Computed values

1. bare non-crystalline HfO<sub>2</sub>, surface Hf atom (bonded to 5 O, and to O of the adsorbate; 1.9 Å below the adsorbate-free surface's top heavy atom) beside reacted MeOH (split into CH3O (on Hf) and H (on O)), coverage 0.84 per nm²: r²SCAN ΔSCF on r²SCAN+rVV10 geometries (remark: its lab check passed, but had no case like this; one small patch, and a learned potential made the glass; other products may be lower; less sure for a transition metal in a compound) Hf 4f7/2 binding energy shift relative to the substrate peak -0.41 eV, initial-state part of BE(Hf 4f7/2) − BE(substrate Hf 4f7/2) -0.52 eV, Hf 4f7/2 core-level shift from the substrate line (final-state part only) 0.11 eV